Im-3m Li(100) on Cmcm SrSn(010) by r2SCAN+rVV10 -> work of separation (WoS) 0.662 J/m², shortest nearest-neighbor distance across the interface 2.81 Å, work function of Li minus that of SrSn 0.919 eV
Fm-3m YSb(100) on Fm-3m Cu(111), fit 2 by r2SCAN+rVV10 -> work of separation (WoS) 1.85 J/m², shortest nearest-neighbor distance across the interface 2.62 Å, work function of YSb minus that of Cu -0.840 eV
R-3m PtCoO2(0001)/Pca21 hafnium oxide (210) stack by r2SCAN+rVV10 (remark: this method failed a lab check: work of separation) -> work of separation (WoS) 2.73 J/m²
I-42m V3S(110)/Pm-3m MgAg(110) stack by r2SCAN+rVV10 -> work of separation (WoS) 2.05 J/m², shortest nearest-neighbor distance across the interface 2.64 Å, work function of V3S minus that of MgAg -0.643 eV